When SiCl2F3I in No. 64 (at 0.5 GPa) is calculated with LDA, the m_e* is 1.61 m0.
When Sr2CoH5 in I4mm is calculated with r2SCAN (remark: doubtful), the m_e* is 1.35 m0.
We ran HSE06+D3(BJ) on C2H6Cl5TaTe in No. 36 (at 3 GPa) (remark: doubtful) and found that its m_e* is 1.89 m0.
When BaSnV2O8 in P-3m1 is calculated with PBEsol (remark: doubtful), the m_e* is 3.17 m0.
When LaBiCu2O4 in No. 164 is calculated with PBEsol, the m_e* is 0.85 m0.
We ran r2SCAN+D3(BJ) on lutetium(III) iodide (LuI3) in No. 176 (+5.4% [0001]/[11-20] shear strain) (remark: doubtful: the differences between the cells may be largely numerical noise or rounding) and found that its m_e* is 0.81 m0.
When wurtzite GaP in P63mc (+2.25% shear strain between [1-100] and [11-20]) is calculated with r2SCAN, the m_e* is 0.33 m0. Experimentally, unstrained GaP (zincblende, F-43m) has an electron mass of 0.35 m_e.
When Sc6AsN5 in P31m is calculated with HSE06, the m_e* is 1.01 m0.
When CsAs4N3O6 in No. 191 is calculated with HSE06, the m_e* is 0.43 m0.
When Pb2LiCuS2F2 in No. 115 is calculated with r2SCAN, the m_e* is 0.40 m0.
When YLa2O4Cl in No. 123 is calculated with HSE06, the m_e* is 0.59 m0.
When SeOH2 in Pca21 (at 1.5 GPa) is calculated with HSE06+D3, the m_e* is 0.44 m0.
When C7H5NS5 in No. 2 is calculated with rVV10, the m_e* is 1.26 m0.
We ran PBEsol on Sr2LaTaO6 in C2/m (-3% biaxial strain in the (001) plane, other dimensions held) and found that its m_e* is 0.73 m0.
When C6H2B2Cl2O4 in P-1 is calculated with PBEsol+D3(BJ) (remark: doubtful), the m_e* is 2.41 m0.
When XeC2O4F2 in No. 12 (at 3 GPa) is calculated with rVV10, the m_e* is 1.90 m0.